[AM05] TiSiO₄ (P2, No. 3), ε_[010] = +1.5%, uniaxial: calculated band gap = 3.95 eV